Compound, Case, Method, Remark, O K-edge absorption onset shift relative to the same atom without the defect [eV], O K-edge NEXAFS centroid shift referenced to the same atom without the defect [eV]
amorphous In-Ga oxide (In:Ga = 1:2), "O atom (neighbours Ga at 1.78 Å (which has 4 O), Ga at 1.79 Å (4 O); 3.12 Å from the defect) at an O vacancy (charge +2; the missing O was bonded to 2 In and 1 Ga; nearest metals In at 2.2 Å, In at 2.3 Å, Ga at 2.8 Å, Ga at 3.3 Å and Ga at 3.5 Å)", r2SCAN with a full core hole, such values missed their lab check; a learned potential made the glass; includes a lasting rearrangement of the glass, -1.54, -0.35
am-Ga2O3, "O atom (neighbours Ga at 1.85 Å (which has 5 O), Ga at 1.89 Å (4 O), Ga at 1.90 Å (5 O); 2.39 Å from the defect) at an O vacancy (charge +2; the missing O was bonded to 4 Ga; nearest metals Ga at 2.0 Å, Ga at 2.1 Å, Ga at 2.5 Å, Ga at 2.7 Å and Ga at 3.1 Å)", LAK with a full core hole on r2SCAN geometries, such values missed their lab check; a learned potential made the glass, 0.49, 0.25
amorphous In-Zn mixed oxide with a molar In-to-Zn ratio of 2:1, "O atom (of a hydroxyl; neighbours Zn at 1.91 Å (which has 4 O), In at 2.30 Å (6 O); H at 0.976 Å; 0.98 Å from the defect) at interstitial H (charge +1; as a hydroxyl; nearest metals Zn at 2.4 Å, In at 2.6 Å, In at 2.8 Å, In at 2.9 Å and In at 3.0 Å)", r2SCAN with a full core hole, such values missed their lab check; a learned potential made the glass; the structure isn't a minimum in HSE06, 1.68, 1.38
non-crystalline InGaZnO4 formed by cooling at 270 kelvin per picosecond, "O atom (of a hydroxyl; neighbours In at 2.16 Å (which has 6 O), In at 2.25 Å (6 O), Zn at 2.26 Å (5 O), Zn at 2.45 Å (5 O); H at 0.969 Å; 0.97 Å from the defect) at interstitial H (charge +1; as a hydroxyl; nearest metals In at 2.5 Å, Zn at 2.5 Å, Zn at 2.7 Å, Zn at 2.7 Å and In at 2.7 Å)", r2SCAN with half a core hole, such values missed their lab check; a learned potential made the glass, 2.41, 1.38